Simulation summary

| compound | space group | case | method | remark | result |
|---|---|---|---|---|---|
| amorphous HfO2 with 6.7×10¹⁴ F atoms/cm² | - | reaction Hf* + 4 F* + 4 Sn(acac)2(g) → Hf vacancy + Hf(acac)4(g) + 4 SnF(acac)(g) at a top Hf atom (originally bonded to 5 F and 1 O), cell area 1.19 nm² | ωB97M-V//r2SCAN+rVV10 | r2SCAN+rVV10 missed its lab check on which materials etch; one patch of a glass that a learned potential made; the surface is metastable, as it has a lower form | total reaction energy per atom removed 3.46 eV |
| amorphous indium gallium zinc oxide with an atomic ratio of In:Ga:Zn = 10:1:1 | - | In atom (with a share of the trapped electrons; neighbours O at 2.12, 2.16, 2.18, 2.25 and 2.48 Å; nearest metal In at 2.74 Å; 5.03 Å from the defect) at interstitial H (charge -1; as a hydroxyl; nearest metals In at 2.6 Å, Zn at 2.6 Å, In at 2.7 Å, In at 2.8 Å and Zn at 2.9 Å) | DFT (r2SCAN) | such values missed their lab check, which had only other elements; a learned potential made the glass; it may ionize in a larger cell; metals trap two of the electrons, and in HSE06 such forms are almost never as stable as charge +1 | ¹¹⁵In quadrupolar coupling constant C_Q -174 MHz; electric-field-gradient (EFG) asymmetry η 0.80 |
| clean TiN(100) surface | - | reaction MoF6 → MoF6* (between the inhibitors) at a full inhibitor layer of butanethiol (bound by BuSH → C4H9S* + ½ H2; 5.6 per nm²), less one molecule per cell,, supercell area of 1.78 nm² | r2SCAN+rVV10 | not checked against measurements; the adsorbed precursor is ionized, so this holds only at about one per cell; the inhibitors move aside, over an unknown barrier; the reference layer relaxed to a lower form; the top may be a constrained point on the way into the layer | surface reaction barrier starting from the adsorbed state 0.13 eV |
| an isolated pair of neutral H and Cl atoms | - | lowest electronic state found, relative to the separate atoms | scalar-relativistic ωB97M-V | not checked against measurements | E_int at R = 0.6 Å 31.08 eV; E_int at R = 0.7 Å 14.84 eV; E_int at R = 0.8 Å 5.568 eV; E_int at R = 0.9 Å 0.345 eV; E_int at R = 1 Å -2.500 eV; E_int at R = 1.1 Å -3.937 eV |
| 4H-silicon carbide | - | N_i defect, 4H polytype, charge +2, spin 1/2, about Cs symmetry, nucleus: C with 1 N at 1.27 Å and 2 Si at 1.90 Å, 1.27 Å from the atom with the most spin | hybrid DFT (HSE06) | - | ¹³C hyperfine tensor eigenvalue with the smallest absolute value 16.1 MHz; ¹³C hyperfine principal value A2 (intermediate in magnitude) -44.2 MHz; principal ¹³C hyperfine coupling constant of largest magnitude -50.5 MHz; core contribution to A_iso(¹³C) -20.8 MHz |
| titanium disilicide (TiSi2) | No. 63 | Co_Si defect, 4c silicon site, first neighbor another silicon atom 2.38 Å away | r2SCAN + defect scattering theory | not checked against measurements; the functionals differ widely | average residual resistivity per at.% over crystal directions, dilute limit 35.2 μΩ cm per at.%; Δρ0,a/c in the dilute limit 24.4 μΩ cm per at.%; specific residual resistivity along the b axis (dilute limit) 59.2 μΩ cm per at.%; dilute-limit defect resistivity per at.% for current along c 21.9 μΩ cm per at.% |
| IGZO (InGaZnO4) | No. 10 | V_Zn-V_Zn pair, Ga and Zn ordered in rows, charge -1, spin 1/2, about C1 symmetry, nucleus: In with 6 O at 2.07 to 2.30 Å, 3.9 Å from the atom with the most spin | r2SCAN on HSE06 geometries | - | CQ(¹¹⁵In) -235 MHz; integrated spin magnetization in the atom's Voronoi volume 0.000 electrons |
| gas-phase reaction MoOF4 + SiH(NH2)3 → MoH(O)F3 + SiF(NH2)3 | - | second reactant: a molecular model of a hydride on nitride; surface modeled: silicon nitride | PBE0-D3(BJ)//ωB97X-D3(BJ) | not checked against measurements; another of the model's groups binds in the highest saddle, which may lie too low | enthalpy barrier at 298 K with respect to the free reactants on the singlet potential energy surface 14.8 kJ mol⁻¹ |